Computed values

[v2-sregTM] orthorhombic NbPtGe (niobium platinum germanide) in Pnma, No. 62, (010) face, 5.9 Å thick film: density of states N(E) averaged over approximately E_F ± 0.2 eV = 0.769 states/eV per atom
[DFT (PBEsol)] tetragonal TiNbMo₆ intermetallic in P4/mmm, No. 123: density of states N(E) averaged over approximately E_F ± 0.4 eV = 0.629 states/eV per atom
[hybrid DFT (HSE06)] rhombohedral Al₄NP₃ in R3m, No. 160: calculated smallest valence-to-conduction band gap at the same k-point = 1.193 eV
[PET-OMat-S (machine-learned potential)] monoclinic CsRb₂I₃Br₆ in C2/m, No. 12: heat of formation = -1.1 eV per atom
[DFT (r2SCAN)] orthorhombic ZrTi₂N₄ (zirconium titanium nitride) in Cmcm, No. 63, Ti-site Sb, doped with 25% antimony: density of states N(E) averaged over approximately E_F ± 0.4 eV = 0.130 states/eV per atom
[DFT (r2SCAN)] Pt₂NiAg intermetallic, film, in (112̄0) orientation,, ~8 Å thick: work function = 4.6 eV
[HSE12] Fe4IrAl5, (110) film, about 8 Å thick, with Ga for the outermost Al: density of states N(E) averaged over approximately E_F ± 0.2 eV = 0.149 states/eV per atom, spin polarisation in the vicinity of the Fermi level = 43.55 %, highest spin moment of any atom = 3.088 Bohr magnetons
[HISS] monoclinic Co₂Mn₃O₈ (cobalt manganese oxide) in C2/m, No. 12, neutral Mn on the Co site, 26-atom host supercell: calculated largest energy gap near the Fermi level = 2.737 eV, calculated energy separation between the highest filled and lowest empty states = 2.737 eV, total spin magnetic moment of the cell = 4 Bohr magnetons, highest spin moment of any atom = 4.238 Bohr magnetons
[GAM] monoclinic Y₃RhNi intermetallic in P2₁/m, No. 11 (remark: doubtful: it includes the strain energy of another functional's geometry): heat of formation = -0.3 eV per atom
[HSE12s] HfV3Ga2N2 in P3m1, neutral Ga vacancy (next to 6 Ga, 3 Hf and 3 V), 32-atom cell: density of states N(E) averaged over approximately E_F ± 0.4 eV = 0.487 states/eV per atom
[SOGGA11] orthorhombic CuAlSTe in I2₁2₁2₁, No. 24, S-site As, site fraction 1/8: calculated largest energy gap near the Fermi level = 0.560 eV, calculated energy separation between the highest filled and lowest empty states = 0.000 eV
[BEEF-vdW] monoclinic Co₂Pt₂Ni₃ intermetallic in Cm, No. 8: magnetic moment per atom = 0.8 μB/atom
[DFT (r2SCAN)] orthorhombic perovskite calcium titanate, Ti-site Ta, site fraction 1/8: cell length a = 5.476 angstrom, b lattice parameter = 7.662 angstrom, lattice parameter c = 5.382 angstrom, average nearest-neighbor distance at the 6-coordinate dopant site = 1.975 angstrom, lattice volume change on a per-atom basis = 1.339 %
[rev-vdW-DF2] cubic Ti₆Ga₂C (titanium gallium carbide) in Fm3̄m, No. 225: magnetic moment per atom = 0.2 μB/atom
[PBEsol+DMFT] tetragonal Ni₅SnGe (nickel tin germanide) in P4/mmm, No. 123, Ge-site Si, site fraction 1/4: maximum PM-phase persistent d-shell moment = 0.032 Bohr magnetons, highest instantaneous on-site magnetic moment of the d electrons = 0.977 Bohr magnetons
[DFT (r2SCAN)] rhombohedral In₅Al₃P₇As in R3m, No. 160, P-site Si (site 6 of 7), site fraction 1/28 (remark: doubtful: the moment doesn't fit the electron count, so bands are partly filled on this k-mesh): total spin magnetic moment of the cell = 0.556 Bohr magnetons, highest spin moment of any atom = 0.115 Bohr magnetons